| formula | system | theory | remark | result |
|---|---|---|---|---|
| AB-type thermal ALD of Ru on Ru(101̄5) (A = Ru(1,3-butadiene)(PhEt), B = CH₃OH) | doses: 10 Pa for 2 s then 100 Pa for 10 s, with 5 s purges, PhEt: ethylbenzene | a mean-field microkinetic model on r2SCAN+rVV10//rev-vdW-DF2 (worse than guessing on published processes) | this model missed its lab check; every site acts as a step edge in the model; the precursor already loosens a ligand as it lands; the model has no sink for the precursor's carbon, so any that stays limits growth; no growth of Ru, with solid C favoured; that may be false, as this functional puts deposition too far uphill | net Ru gain per ALD cycle at a substrate temperature of 100 °C 0.00 atoms/nm²; net Ru gain per ALD cycle at a substrate temperature of 200 °C 0.00 atoms/nm²; net Ru gain per ALD cycle at a substrate temperature of 300 °C 0.00 atoms/nm²; net Ru gain per ALD cycle at a substrate temperature of 400 °C 0.00 atoms/nm² |
| baddeleyite-type HfO₂ | N–vacancy complex (N_O–v_O), q = +3, 3-fold coordinated O site, host O–Hf bond lengths 2.04–2.14 Å | r²SCAN | such values missed their lab check | initial-state O 1s core-level shift ΔE_B with respect to the perfect crystal for the atom at 3.3 Å from the defect centre 0.81 eV; initial-state O 1s core-level shift ΔE_B with respect to the perfect crystal for the atom at 3.5 Å from the defect centre 0.68 eV; O 1s binding energy shift from the defect-free crystal in the initial-state approximation, for one atom 3.7 Å from the defect centre (lower value of 2 site types at this distance) 0.59 eV; initial-state O 1s core-level shift (CLS, binding-energy scale) from pristine bulk for one atom in the shell 3.7 Å from the defect center, higher in value of the shell's 2 site classes 0.73 eV; initial-state O 1s core-level shift ΔE_B with respect to the perfect crystal for the atom at 3.9 Å from the defect centre 0.54 eV; initial-state O 1s core-level shift ΔE_B with respect to the perfect crystal for the atom at 4.4 Å from the defect centre 0.71 eV |
| methylated amorphous SiO2 (a model of SiOCH), with 2.8 Si-CH3 and 1.4 OH per nm² | reaction O-H* + Ru(EtCp)2 → O-Ru(EtCp)* + EtCpH (Ru(EtCp)2 = bis(ethylcyclopentadienyl)ruthenium) at a full inhibitor layer of acetic acid (bound by AcOH + OH* → C2H3O2* + H2O; 0.7 per nm²), 1.45 nm² cell, gas at 10 Pa | transition-state theory on ωB97M-V//r2SCAN+rVV10 | not checked against measurements; one patch of a glass that a learned potential made; the slab may have a lower form; with estimated vibrations | log10 of the net rate per site in s⁻¹ at 150 °C, ignoring competing reactions -25.1; log10 of the net rate per site in s⁻¹ at 250 °C, ignoring competing reactions -19.8; log10 of the net rate per site in s⁻¹ at 350 °C, ignoring competing reactions -16.7 |
| bare AlN(10-10) | surface Al atom (bonded to 3 N, and to N of the adsorbate; 0.1 Å below the adsorbate-free surface's top heavy atom) beside reacted SiMe3(NMe2) (split into C4H12NSi (on Al and N) and CH3 (on Al)), coverage 1.08 per nm² | r2SCAN+rVV10 | other products may be lower | Al-N bond length (min) 1.78 Å; d_max(Al–N) 1.88 Å; interatomic distance of the Al-N bond (substrate to adsorbate) 2.00 Å |